compound & space group & system & method & remark & result \\
\hline
an O vacancy near the interface of amorphous SiO2 on β-Ga2O3(-201) & - & 5.1 Å into the amorphous SiO2 from interface 1, total charge 0, reaction: Si-Si + H2O → Si-OH + H-Si & hybrid DFT (HSE06) & one path at one site in one model; an end point may not be fully relaxed; not checked against measurements & forward energy barrier 1.22 eV; reverse reaction barrier 2.53 eV; E$_{FS}$ − E$_{IS}$ -1.30 eV \\
gaseous Cu(MeCp)2 & - & name: bis(methylcyclopentadienyl)copper & ωB97X-D3(BJ) & - & ZPE correction 6.045 eV \\
m-HfO$_{2}$ & - & Sc-vacancy pair (ScHf–VO), charge 0, spin 1/2, on the O site with 3 Hf at a mean 2.08 Å, about C1 symmetry, nucleus: Sc with 6 O at 2.05 to 2.23 Å, part of the defect, 4.1 Å from the atom with the most spin & DD-PBE0 on HSE06 geometries & not checked against measurements & nuclear quadrupole coupling constant of ⁴⁵Sc -28.9 MHz \\
Cu migration in bulk fcc Au & - & - & DFT (r2SCAN) & this method missed its lab check & E(substitutional Cu) − E(most stable Cu state there) 0.00 eV; energy difference between the substitutional Cu–vacancy pair on Au sites and the most stable state of Cu there 0.42 eV \\
HCl-assisted H$_{2}$O$_{2}$ oxidation of the Si-Si bond of the Si model cluster SiH$_{2}$(OH)-SiH$_{3}$ in aqueous solution & - & microsolvated by 3 additional waters, 1 M etchant with its components preassociated, oxidation via a stepwise route & ωB97M-V/SMD//B3LYP-D4 & this method missed its lab check & electronic energy of the entrance-channel complex relative to the separated-reactant asymptote -36.4 kJ mol⁻¹; E$_{el}$(TS1) − E$_{el}$(separated reactants) for Si–O bond formation with H transfer -1.0 kJ mol⁻¹; first-intermediate (adduct) electronic energy relative to the free reactants -13.3 kJ mol⁻¹; relative electronic energy of TS2 (H transfer, separated reactants as zero) -4.5 kJ mol⁻¹; electronic energy of the addition intermediate Int2 relative to the separated-reactant asymptote -8.3 kJ mol⁻¹; electronic energy of the third transition state relative to the separated reactants (2 Si-O bonds form, Si-Si breaks, O-O breaks and H transfer) 48.0 kJ/mol \\
amorphous gallium-zinc oxide (1:1 Ga:Zn) & - & Zn atom (neighbours O at 1.86, 2.02, 2.16 and 2.18 Å; nearest metal Zn at 2.87 Å; 2.42 Å from the defect) at an O vacancy (charge +2; the missing O was bonded to 1 Ga and 2 Zn; nearest metals Zn at 1.9 Å, Ga at 2.4 Å, Zn at 2.4 Å, Ga at 2.7 Å and Zn at 2.8 Å) & HSE06 ΔSCF on r²SCAN geometries & not checked against measurements; a learned potential made the glass; without the cell's charged background, about 0.2 eV higher per unit of positive charge & Zn 2p core-level binding energy shift relative to the Zn average in the defect-free film 0.73 eV \\
Al vacancy near the interface of SiO$_{2}$ on the polar faces of Al$_{0.25}$Ga$_{0.75}$N & - & at 3.1 Å into Al$_{0.25}$Ga$_{0.75}$N off interface 1, the Al$_{0.25}$Ga$_{0.75}$N (0001) metal-polar face bordering SiO$_{2}$, with bonds to 4 N & hybrid DFT (HSE06) & one site in one model; not converged with the cell's size; this method missed its lab check & (-1/-2) charge transition level above the VBM of Al$_{0.25}$Ga$_{0.75}$N 1.87 eV; CTL (-1/-2) depth below the Al$_{0.25}$Ga$_{0.75}$N CBM 1.85 eV; (-1/-2) charge transition level above the a-SiO$_{2}$ VBM 2.81 eV; conduction band minimum of amorphous SiO$_{2}$ minus the (-1/-2) charge transition level 4.66 eV \\
clean p(2×2)-reconstructed Si(100) surface with asymmetric dimers & - & band of the antisymmetric C-H stretch of CH3 bonded to N (mixed with the C-H stretch of CH3 bonded to N; the lower in wavenumber of 2 such; 2 modes per cell) at the reacting site after the step HfCp(NMe2)3 → Hf(C5H5)(NMe2)2* + NMe2*, 1.2 nm² per periodic cell & r²SCAN+rVV10 & the product may have lower forms & ⟨d⟩ of the stretching bonds 1.100 Å; interatomic force constant along the bond axis, from the Cartesian Hessian 27.7 eV/Å²; band composition (share of the assigned motion) 79 % \\
WC & P-6m2, hexagonal & WC-type crystal, 1D strain normal to (0001), transverse cell dimensions held constant & DFT (r2SCAN) & - & minimum eigenvalue of the acoustic tensor at 12% tensile strain 157.3 GPa \\
amorphous oxide with a metal composition of In:Ga:Zn = 3:1:1 & - & Zn atom (bonded to 5 O; 2.59 Å from the defect) at interstitial H (charge -1; as a hydroxyl; nearest metals In at 2.3 Å, Zn at 2.3 Å, Zn at 2.6 Å, In at 2.7 Å and In at 2.8 Å) & HSE06 on r²SCAN geometries & such values missed their lab check; a learned potential made the glass; it may ionize in a larger cell; metals trap two of the electrons, and in HSE06 such forms are almost never as stable as charge +1 & C_Q (e²qQ/h) of ⁶⁷Zn -19.8 MHz \\
GaN & P6$_{3}$mc, hexagonal & substitutional As on the N site at a perfect basal ⟨a⟩ screw dislocation, Burgers vector 1/3⟨11-20⟩, line along ⟨11-20⟩, core structure: shuffle set, in the middle of a six-membered ring, one defect per 12.7 Å of line & DFT (r2SCAN) & not checked against measurements & ε(+2/0) − E$_{VBM}$,bulk at the core 0.68 eV; bulk defect level (+1/0) above E$_{v}$ 0.07 eV \\
ligand-transfer intermediate in the gas-phase reaction ScBr$_{3}$ + Ga(CH$_{3}$)$_{3}$ → Sc(CH$_{3}$)Br$_{2}$ + Ga(CH$_{3}$)$_{2}$Br & - & singlet state, old and new bonds both present & PW6B95-D3(BJ)//ωB97X-D3(BJ) & not checked against measurements & ΔH_298 with respect to the isolated reactants -121.6 kJ mol⁻¹ \\